Computed values

Ca_Al at the 180° (10-10) domain wall in wurtzite AlN (IDB* zigzag wall, q = -1, 185 Å² of wall per defect) was studied in HSE06 on r2SCAN+rVV10 geometries (remark: not checked against measurements; uncorrected for its images' field, which can attract the wall), where its defect binding energy at the domain wall, where positive values favor binding equals 0.148 eV and its unsigned energy difference of the defect between the two domains equals 0.000 eV.
Within r2SCAN+rVV10, wurtzite AlN with Zn on 16.7% of the cation sites and Hf on 16.7% of the cation sites ((0001) film at +1% biaxial strain, one quasi-random Al32Zn8Hf8N48 cell, single domain) is found to have a clamped-ion piezoelectric constant e33 of -0.53 C/m2, an ionic contribution to the piezoelectric coefficient e33 of 2.93 C/m2 and a clamped-ion elastic modulus C33 of 402 GPa.
Within r2SCAN+rVV10, monoclinic (P21/c) ZrO2 with Ba on 6.25% of the cation sites and compensating vacancies on 3.12% of the O sites (clamped to the polar phase's (111) plane at 0% biaxial strain, in its own lowest orientation, one quasi-random Zr30Ba2O62 cell) (remark: the monoclinic phase is strongly distorted) is found to have an average Bader charge of Ba of 1.53 e, an average Bader charge of Zr of 2.66 e and an average Bader charge of O of -1.34 e.
single Mo atom on suspended 1H-MoS2 monolayer with a nearest opposite-face pair of S vacancies at 2% biaxial tension was studied in rev-vdW-DF2 on r2SCAN+rVV10 geometries (remark: the same calculation in r2SCAN+rVV10 missed its lab check), where its E_bind at the most favourable binding site, free-atom reference, positive when bound equals 4.84 eV, its relative energy of the permeation transition state (reference: isolated atom) equals -2.95 eV, its energy at the global minimum site vs. adatom on the pristine sheet equals -2.94 eV and its energy difference between the penetration transition state and an adatom on the pristine sheet, positive if the transition state is higher equals -1.04 eV.
Within DFT (PBEsol), H atoms randomly occupying interstitial sites in W (space group #229) (c = 6.0/100 per lattice site) is found to have a closest H···H contact of 2.86 Å, a d_min(H–W) of 1.81 Å and a closest W···W contact of 2.64 Å.
V_O-In_Hf in monoclinic HfO2 (space group #14) (at the O site with 3 Hf neighbors (average distance 2.08 Å), spin moment 0 μB in the +1 charge state and 1 μB in the 0 charge state) was studied in HISS (remark: one charge is never the lowest (negative U); this method missed its lab check), where its (+/0) defect level above the top of the valence band equals 4.47 eV and its (+/0) defect level below the bottom of the conduction band equals 2.11 eV.
Within harmonic transition-state theory on optB88-vdW//rev-vdW-DF2, the reaction CH3C(O)O* + O* → CH2C(O)O* + OH* on Ru(0001) (remark: the same calculation in rev-vdW-DF2 missed its lab check on barriers; the barrier may be too low, as DFT didn't follow the whole path) is found to have a log10 of the site-normalized forward rate constant in s⁻¹ at unit coverages, 200 °C of -7.0, a log10 of the site-normalized forward rate constant in s⁻¹ at unit coverages, 300 °C of -3.6, a log10 of the site-normalized forward rate constant in s⁻¹ at unit coverages, 400 °C of -1.2 and a 300 °C reverse rate constant per site at unit coverages, log10(k/s⁻¹) of 4.6.
Within ωB97M-V//ωB97X-D3(BJ), the gas-phase dissociative ionization e⁻ + VOF2 → VOF⁺ + F + 2 e⁻ (remark: not checked against measurements) is found to have a 0 K thermochemical limit for the reaction of 14.33 eV.
Within DFT (PBEsol), polar Pca2₁ Hf0.5Zr0.5O2 containing Yb on 6.25% of cation sites together with compensating O-site vacancies on 1.56% of O sites (no applied stress, one quasirandom Hf15Zr15Yb2O63 supercell, single-domain homogeneous reversal, Pbcm-mediated, O crossing from one side of the cation planes to the other) (remark: the same calculation in r2SCAN+rVV10 missed its lab check; real films switch at far lower fields) is found to have an intrinsic coercive field for forward switching, from the steepest slope of the energy path of 17.8 MV/cm and an intrinsic coercive field from the maximum slope of the switching path, backward of 16.5 MV/cm.
The reaction Ru(chd)(CO)3 → Ru(chd)(CO)2* + CO (Ru(chd)(CO)3 = tricarbonyl(1,3-cyclohexadiene)ruthenium) at a full inhibitor layer of bis(dimethylamino)dimethylsilane (bound by SiMe2(NMe2)2 + H* → SiC4H12N* + C2H7N; 0.7 per nm²) on methyl-terminated amorphous SiO2 with residual OH (2.8 Si-CH3 and 1.4 OH per nm²), a model of SiOCH (slab cell with a surface area of 1.45 nm²) was studied in ωB97M-V//r2SCAN+rVV10 (remark: not checked against measurements; a spectator ligand has slipped on or left its metal; from a constrained structure, not a true saddle; one patch of a glass that a learned potential made; the constraint may raise the top; the slab may have a lower form; the true top may be higher), where its ETS relative to the separated reactants equals 1.49 eV, its transition-state energy relative to the adsorbed state equals 2.19 eV and its shift of the transition-state energy by the inhibitor, inhibited less uninhibited surface, each at its best site equals 0.59 eV.
Within LC-ωPBE-D3(BJ)/SMD//B3LYP-D4, the aqueous cleavage of the Ge-H bond of Ge(OH)3-H by HF (3 further explicit waters, etchant at 1 mol/L, associative path) (remark: this method missed its lab check) is found to have a G_rel of the reactant complex (RC) at 25 °C, with the infinitely separated reactants set to zero of 25.5 kJ/mol, a first transition-state Gibbs energy referenced to infinitely separated reactants (germanium–fluorine bond formation and 2 hydrogen transfers, 25 °C) of 48.3 kJ/mol, a Gibbs free energy of the intermediate (adduct) relative to the separated reactants at 25 °C of 46.5 kJ/mol, a free energy of the second transition state (Ge–H bond breaking and hydrogen transfer) with respect to the isolated reactants at 25 °C of 127.2 kJ/mol and a ΔG of the product complex vs. separated reactants (25 °C) of 0.3 kJ/mol.
atomic bromine overlayer on the molybdenum (111) surface (lateral cell area: 1.2 nm²) was studied in RPBE//rev-vdW-DF2 (remark: lies above a mixture of thinner and denser layers in rev-vdW-DF2), where its mean reaction energy per adsorbate for forming the adlayer from Br2(g), at 2.5 nm⁻² equals -2.46 eV.
An ordered monolayer of the thiol C8H18S (R-SH → RS* + ½ H2, R = octyl) on bare (110)-oriented tantalum surface (4.35 × 10¹⁴ molecules/cm², 1 per cell) was studied in r2SCAN+rVV10 on rev-vdW-DF2 geometries (remark: not checked against measurements), where its energy of reaction per attached molecule starting from the unfunctionalised substrate and the gas (negative if downhill) equals -3.66 eV and its substrate workfunction (WF) before SAM deposition equals 5.01 eV.
substitutional Y on the Hf site with a paired O vacancy at the 180° domain boundary on the (100) plane in polar Pca2₁ Hf0.5Zr0.5O2 (with the tetragonal pattern reversed and the polar layers in register, cations ordered in planes that alternate along c, charge +1, defect at (0, 0, 0) and (0.25, -0.25, 0.25) of the non-polar parent's cell, 3-fold O site, one defect per 51 Å² of wall, wall moving with oxygen crossing the cation plane) was studied in PBEsol on r2SCAN+rVV10 geometries (remark: not checked against measurements), where its domain-wall motion barrier without the defect, for the same wall area equals 0.116 eV.
Within DFT (r2SCAN), the 36 Ga atoms in amorphous In-Ga oxide (In:Ga = 1:1) (defect-free, quenched sample 4) (remark: not checked against measurements; a learned potential made the glass) is found to have an rms deviation of per-atom initial-state Ga 1s shifts from their mean of 0.23 eV, a minimum initial-state Ga 1s binding energy shift relative to the mean of -0.41 eV and a highest initial-state Ga 1s core-level shift (CLS) with respect to the atoms' mean binding energy of 0.55 eV.
Substitutional Ni on the Si site at the Si-core 30° Shockley partial in the basal plane of SiC (space group #186) (4H polytype, Burgers vector 1/3⟨1-100⟩, line along ⟨11-20⟩, glide plane (0001), core structure: glide set, with its core atoms paired along the line, one defect per 12.3 Å of line) was studied in DFT (r2SCAN), where its Ni nearest-neighbour distance at the dislocation core (q = 0) equals 1.85 Å, its net atomic charge of Ni at the dislocation core from Löwdin population analysis, charge state 0 equals 0.84 e, its separation between the most favourable binding site and the centre of the dislocation core in charge state 0 equals 0.3 Å and its percentage excess in Voronoi volume, in the pristine core, at its preferred site in charge state 0 equals 11.1 %.